DFT results

At the PET-MAD-S 1.6 (machine-learned potential) level, Ga₂ZnGeN₄ (Pm) shows an average volume per atom of 11.4 Å^3/atom.

At the PBEsol+DMFT level, NiCu5 (C2/m) shows a largest long-lived d-shell local moment in the paramagnetic state of 0.120 μB, a largest instantaneous d-shell moment m_inst of 0.959 μB and a quasiparticle mass enhancement 1/Z of 1.287.

At the HISS+SOC level, Sn₃PbSe₂S₂ (Cmmm) shows an average volume per atom of 26.2 Å^3/atom.

According to GFN1-xTB (tight binding), TiSi₃C₄ (P-4m2) has a theoretical smallest direct gap of 0.918 eV.

According to SG4, ZrPtGeSi (Pmn21) has a theoretical bandgap energy of 0.00 eV.

According to optB86b-vdW, NiCoLaAs₂ (I-4m2) has an average volume per atom of 17.1 Å^3/atom.

At the PBEsol level, VTaSc₆O₂ (Fm-3m) shows a ΔEf of -1.09 eV/atom.

At the r2SCAN level, PtRbH₂ (Cmcm) (remark: doubtful: the k-mesh, or the interpolation on it, may be too coarse) shows a density of states N(E) averaged over approximately EF ± 0.2 eV of 0.129 states/eV per atom.